When the (11-20) facet of ScInO3 (scandium indium oxide) (space group R3c, rhombohedral) (d_slab = 8.1 Å) is calculated with MACE-MPA-0 (machine-learned potential), the surface energy per unit area is 1.3 J m⁻². When the (010) surface of Ga3As2Sb (space group Imm2) (6.3 Å film) is calculated with LDA (remark: doubtful: it includes the strain energy of another functional's geometry), the surface energy per unit area is 0.8 J m⁻². When an intermetallic Fe3Co(010) slab (space group Cmmm, orthorhombic) (d_slab = 8.1 Å) is calculated with PET-OMat-S (machine-learned potential), the surface energy per unit area is 2.4 J m⁻². We ran PBE on the (11-20) surface of La2ScAlO6 (space group R-3) (11.2 Å film) and found that its surface energy per unit area is 1.0 J m⁻². We ran PET-OMat-S (machine-learned potential) on the (100) surface of stishovite (SiO2) (space group P42/mnm) (8.5 Å film) and found that its surface energy per unit area is 1.0 J m⁻². As measured, SiO2 (amorphous) has a mean surface energy of 0.259 J/m² (296 K, surface in air, HF solution calorimetry). We ran PET-OMat-S (machine-learned potential) on the (110) surface of SnSSe (space group I41md) (5.3 Å film) and found that its surface energy per unit area is 0.2 J m⁻². We ran PET-OMat-S (machine-learned potential) on a thortveitite-type YDS(110) slab (d_slab = 5.4 Å) and found that its surface energy per unit area is 1.0 J m⁻². When a baddeleyite-type NbNO(001) slab (space group P21/c, monoclinic) (d_slab = 5.1 Å) is calculated with LDA (remark: doubtful: it includes the strain energy of another functional's geometry), the surface energy per unit area is 1.8 J m⁻². We ran MACE-MPA-0 (machine-learned potential) on an intermetallic Ag3Cd(0001) slab (space group P63/mmc, hexagonal) (d_slab = 4.8 Å) and found that its surface energy per unit area is 0.6 J m⁻². We ran LDA on a La2SO6(001) slab (space group C2/c, monoclinic) (d_slab = 4.0 Å) (remark: doubtful: it includes the strain energy of another functional's geometry) and found that its surface energy per unit area is 0.9 J m⁻². When the (0001) surface of hcp Co (space group P63/mmc) (7.9 Å film) is calculated with PBEsol, the surface energy per unit area is 2.5 J m⁻². Experimentally, Co (β (HCP), P63/mmc) has a mean surface energy of 2.1 J/m². We ran PET-MAD-S 1.6 (machine-learned potential) on a rock-salt tin(II) selenide(001) slab (d_slab = 8.9 Å) and found that its surface energy per unit area is 0.3 J m⁻². When an intermetallic FeIr3(111) slab (space group Pm-3m, cubic) (d_slab = 8.7 Å) is calculated with PBEsol (remark: doubtful), the surface energy per unit area is 2.8 J m⁻². We ran optB88-vdW on a nickel monosilicide(100) slab (space group Pmmn, orthorhombic) (d_slab = 4.4 Å) (remark: doubtful: it includes the strain energy of another functional's geometry) and found that its surface energy per unit area is 1.6 J m⁻². We ran PBE on the (11-20) surface of GeSiCSn (space group P3m1) (3.7 Å film) and found that its surface energy per unit area is 0.7 J m⁻². We ran LAK on the (010) facet of In2AlP3 (indium aluminum phosphide) (space group Imm2, orthorhombic) (d_slab = 18.2 Å) (remark: doubtful: it includes the strain energy of another functional's geometry) and found that its surface energy per unit area is 0.8 J m⁻².